First-principles data

r2SCAN meta-GGA gives interstitial O near the interface of amorphous Al2O3 on bixbyite In2O3(001) (1.9 Å into the amorphous Al2O3 from interface 2, bonded to 2 Al + 1 In at charge +2, bonded to 4 Al at charge -2) (remark: one site in one model; the glass itself may hold the carrier; the defect moves or rebonds away from this site; the same calculation in HSE06 missed its lab check) a transition level above valence band of bixbyite In2O3 (0/-2) of 1.64 eV.